[HSE06] Hg₄Mg₂Te₅Se (space group Cm): mean interatomic distance between tellurium and its 4 nearest neighbouring atoms = 2.823 Å, mean interatomic distance between selenium and its 4 nearest neighbouring atoms = 2.663 Å
[r2SCAN] Mg₆TeS₅ (space group Cm): mean interatomic distance between tellurium and its 4 nearest neighbouring atoms = 2.731 Å, mean interatomic distance between sulfur and its 4 nearest neighbouring atoms = 2.468 Å
[r2SCAN] Zn5S3Te2 (space group C2): mean interatomic distance between tellurium and its 4 nearest neighbouring atoms = 2.616 Å
[r2SCAN] HgCu₂GeTe₃Se (space group Cm): mean interatomic distance between tellurium and its 4 nearest neighbouring atoms = 2.651 Å
[r2SCAN] Zn₆S₃TeSe₂ (space group C2): mean interatomic distance between tellurium and its 4 nearest neighbouring atoms = 2.582 Å, mean interatomic distance between selenium and its 4 nearest neighbouring atoms = 2.443 Å
[r2SCAN] Zn₃Mg₃S₂Te₄ (space group Cm): mean interatomic distance between tellurium and its 4 nearest neighbouring atoms = 2.714 Å
[r2SCAN] CdAg₂GeTe₂Se₂ (space group C2): mean interatomic distance between tellurium and its 4 nearest neighbouring atoms = 2.756 Å, mean interatomic distance between selenium and its 4 nearest neighbouring atoms = 2.596 Å
[r2SCAN] Bi₂Sn₂TeS₄ (space group Cm): mean interatomic distance between tellurium and its 4 nearest neighbouring atoms = 3.120 Å, mean interatomic distance between sulfur and its 4 nearest neighbouring atoms = 2.823 Å
[r2SCAN] Zn₃MgTeS₂Se (space group Amm2): mean interatomic distance between tellurium and its 4 nearest neighbouring atoms = 2.618 Å
[r2SCAN] Cd₂MgBeTe₃Se (space group Cm): mean interatomic distance between tellurium and its 4 nearest neighbouring atoms = 2.726 Å, mean interatomic distance between selenium and its 4 nearest neighbouring atoms = 2.578 Å
[HSE06] InCd₂LiTe₃Se (space group Cm): mean interatomic distance between tellurium and its 4 nearest neighbouring atoms = 2.810 Å, mean interatomic distance between selenium and its 4 nearest neighbouring atoms = 2.638 Å
[PBEsol] Zn₃SeTeS (space group Cc): mean interatomic distance between tellurium and its 4 nearest neighbouring atoms = 2.599 Å, mean interatomic distance between sulfur and its 4 nearest neighbouring atoms = 2.342 Å
[r2SCAN] HgAg₂GeTe₂Se₂ (space group C2): mean interatomic distance between tellurium and its 4 nearest neighbouring atoms = 2.755 Å
[r2SCAN] ZnBeTe₂ (space group Cm): mean interatomic distance between tellurium and its 4 nearest neighbouring atoms = 2.551 Å
[r2SCAN] Ga₂CuAuTeSe₃ (space group Cm): mean interatomic distance between tellurium and its 4 nearest neighbouring atoms = 2.624 Å, mean interatomic distance between selenium and its 4 nearest neighbouring atoms = 2.492 Å
[r2SCAN] Hg₃Cd₃Se₂Te₂S₂ (space group Cm): mean interatomic distance between tellurium and its 4 nearest neighbouring atoms = 2.814 Å, mean interatomic distance between sulfur and its 4 nearest neighbouring atoms = 2.588 Å
[HSE06] Ga₂Cu₂Se₂TeS (space group C2): mean interatomic distance between tellurium and its 4 nearest neighbouring atoms = 2.591 Å, mean interatomic distance between sulfur and its 4 nearest neighbouring atoms = 2.316 Å
[r2SCAN] Zn₃BeTe₂S₂ (space group C2): mean interatomic distance between tellurium and its 4 nearest neighbouring atoms = 2.582 Å, mean interatomic distance between sulfur and its 4 nearest neighbouring atoms = 2.307 Å
[r2SCAN] Zn₃STe₂ (space group Cc): mean interatomic distance between tellurium and its 4 nearest neighbouring atoms = 2.636 Å
[HSE06] BeZnTeSe (space group Cc): mean interatomic distance between tellurium and its 4 nearest neighbouring atoms = 2.537 Å, mean interatomic distance between selenium and its 4 nearest neighbouring atoms = 2.369 Å
[r2SCAN] Mg2CdTe3 (space group Cc): mean interatomic distance between tellurium and its 4 nearest neighbouring atoms = 2.813 Å
[HSE06] MgCd3TeS3 (space group Cm): mean interatomic distance between tellurium and its 4 nearest neighbouring atoms = 2.780 Å, mean interatomic distance between sulfur and its 4 nearest neighbouring atoms = 2.544 Å
[r2SCAN] Mg₃ZnSeTe₂S (space group Pm): mean interatomic distance between tellurium and its 4 nearest neighbouring atoms = 2.753 Å, mean interatomic distance between sulfur and its 4 nearest neighbouring atoms = 2.462 Å
[r2SCAN] Sn₂Ag₄S₂Te₃Se (space group P1): mean interatomic distance between tellurium and its 4 nearest neighbouring atoms = 2.778 Å